Calculated properties

TaW4 in P-1 by DFT-r2SCAN => a-axis length 2.769 angstrom, length of lattice vector b 4.507 angstrom, lattice parameter c 6.945 angstrom, crystal density 18.74 g/cm^3, average nearest-neighbor distance 2.738 angstrom, average distance between Ta and its 8 nearest neighbours 2.773 angstrom
RhCuAl<sub>2</sub> in Fm-3m by SCAN => density of states within about 0.2 eV of the Fermi energy 0.331 states/eV per atom, mean Fermi velocity ⟨v<sub>F</sub>⟩ 8.897 10⁵ m/s
Ca<sub>4</sub>Cu<sub>3</sub>AuGa<sub>2</sub> in Cm, -1% isotropic strain within the (001) plane by DFT-HSE06 => atomic volume 21.5 Å3/atom
CdPb<sub>3</sub>Sn<sub>2</sub>Se<sub>4</sub>Te<sub>2</sub> in C2 by HSE12s (remark: doubtful) => m<sub>e</sub>* 0.20 mₑ
NaHf<sub>2</sub>N<sub>3</sub> in P-3m1 by PET-OMAD-S (machine-learned potential) => atomic volume 12.4 Å3/atom
AlB<sub>4</sub>N<sub>5</sub> in R3m, ε<sub>biax</sub> = +1% in the (0001) plane, all other strains zero by DFT-HSE06 => calculated smallest direct gap 5.644 eV
HfZrTiTe<sub>6</sub> in P312 by OFR2 (remark: doubtful: it includes the strain energy of another functional's geometry) => heat of formation -0.88 eV atom⁻¹
Zr<sub>2</sub>VN<sub>3</sub> in Amm2, in the unit cell of Nb<sub>2</sub>VN<sub>3</sub> by PBEsol+DMFT => largest lasting magnetic moment of any d shell in the paramagnetic regime 0.260 Bohr magnetons, largest instantaneous d-shell magnetic moment 1.686 Bohr magnetons, effective mass enhancement 1.176